Task: estimate the r²SCAN+SOC result for SrPt2Si (P6222).
Answer: DOS within ~0.4 eV of EF 0.358 states/eV per atom

Task: estimate the HSE12s result for Ta2 W1 (C2/m, no. 12).
Answer: DOS within ~0.4 eV of EF 0.817 states/eV per atom